Computed values

Task: estimate the GGA-PBEsol result for LiInS2 in Pmn21.
Answer: Debye temperature from elastic constants 242.3 K

Q: What does GGA-PBEsol give for Mg2AgInTe4 in I-42m, no. 121?
A: The Debye temperature from elastic constants is 167.1 K.

Task: estimate the GGA-PBEsol result for BaScS2F in P4/mmm, no. 123.
Answer: Debye temperature from elastic constants 402.8 K

Q: What does GGA-PBEsol give for ordered InAs0.8Sb0.2 in Imm2, no. 44?
A: The Debye temperature from elastic constants is 227.5 K.

Task: estimate the GGA-PBEsol result for Hf2ZrNi in P4/mmm, no. 123.
Answer: Debye temperature from elastic constants 277.8 K

Q: What does GAM give for Sc2InAl3N6 in P-3m1, no. 164?
A: The Debye temperature from elastic constants is 731.4 K.

Task: estimate the GGA-PBEsol result for Hf2WNi in P4/mmm, no. 123.
Answer: Debye temperature from elastic constants 262.0 K

Q: What does HSE06 give for TiAuAl in P-6m2, no. 187?
A: The Debye temperature from elastic constants is 357.6 K.

Q: What does HSE06 give for YInSTe in R3m, no. 160?
A: The Debye temperature from elastic constants is 174.7 K.

Q: What does HSE06 give for Y4Sc2C3 in C2/m, no. 12?
A: The Debye temperature from elastic constants is 364.7 K.

Q: What does GGA-PBEsol give for IrNiSi2 in Pmc2_1, no. 26?
A: The Debye temperature from elastic constants is 401.6 K.

Task: estimate the PET-MAD-S 1.6 (machine-learned potential) result for MgK2ZnH5F in I4mm.
Answer: Debye temperature from elastic constants 471.5 K